DFT results

At the ωB97M-V//ωB97X-D3(BJ) level, the gas-phase dissociation BMe(AsH3) → B(AsH3) + CH3 (remark: not checked against measurements; a ground state's spin is unsure) shows a BDE(0 K) of 3.88 eV.
According to B2GP-PLYP-D3(BJ)//ωB97X-D3(BJ), the TaCl + OH dissociation channel of the isolated TaCl(OH) molecule (remark: not checked against measurements; includes a large, rough spin-orbit shift; a ground state's spin is unsure; spin-contaminated) has a BDE(0 K) of 5.68 eV.
At the r²SCAN-D4//ωB97X-D3(BJ) level, the gas-phase dissociation Si(OMe)3(OAc) → Si(OMe)2(OAc) + OCH3 (remark: not checked against measurements) shows a BDE(0 K) of 4.66 eV.
According to r²SCAN-D4//ωB97X-D3(BJ), the gas-phase dissociation PHEt → PEt + H (remark: not checked against measurements) has a BDE(0 K) of 3.17 eV.
According to CCSD(T)//ωB97X-D3(BJ), the gas-phase dissociation MgCl(OiPr) → MgCl + OiPr (remark: not checked against measurements) has a BDE(0 K) of 4.25 eV.
According to ωB97M-V//ωB97X-D3(BJ), the gas-phase dissociation SiCl2(NEt2) → SiCl2 + NEt2 (remark: not checked against measurements) has a BDE(0 K) of 2.09 eV.
At the B2GP-PLYP-D3(BJ)//ωB97X-D3(BJ) level, the gas-phase dissociation AsH(tBu) → AsH + tBu (remark: not checked against measurements) shows a BDE(0 K) of 2.21 eV.
According to r²SCAN-D4//ωB97X-D3(BJ), cleavage of the GaF2–Cl bond in gas-phase GaF2Cl (remark: not checked against measurements) has a BDE(0 K) of 4.06 eV.
At the r²SCAN-D4//ωB97X-D3(BJ) level, the gas-phase dissociation Mo(iPrCp) → Mo + iPrCp (remark: not checked against measurements) shows a BDE(0 K) of 2.02 eV.
At the r²SCAN-D4//ωB97X-D3(BJ) level, the gas-phase dissociation COS → CS + O (remark: not checked against measurements) shows a BDE(0 K) of 7.34 eV.
At the PBE0-D3(BJ)//ωB97X-D3(BJ) level, the gas-phase dissociation InMeBr → InBr + CH3 (remark: not checked against measurements) shows a BDE(0 K) of 0.64 eV.
According to B2GP-PLYP-D3(BJ)//ωB97X-D3(BJ), cleavage of the CCl2I–F bond in gas-phase CFCl2I (remark: not checked against measurements) has a BDE(0 K) of 4.30 eV.
According to CCSD(T)//ωB97X-D3(BJ), the gas-phase dissociation c-C4H7F → C4H7 (SMILES [CH]1CCC1) + F (parent molecule: fluorocyclobutane) (remark: not checked against measurements) has a BDE(0 K) of 4.96 eV.
At the PBE0-D3(BJ)//ωB97X-D3(BJ) level, the CuCl + CO dissociation channel of the isolated CuCl(CO) molecule (remark: not checked against measurements) shows a BDE(0 K) of 1.83 eV.
According to CCSD(T)//ωB97X-D3(BJ), the gas-phase dissociation Ru(NMe2) → Ru + NMe2 (remark: not checked against measurements; an atom's spin-orbit lowering may be too small) has a BDE(0 K) of 2.30 eV.
At the r²SCAN-D4//ωB97X-D3(BJ) level, the gas-phase dissociation AlCl2(OH) → AlCl2 + OH (remark: not checked against measurements) shows a BDE(0 K) of 5.22 eV.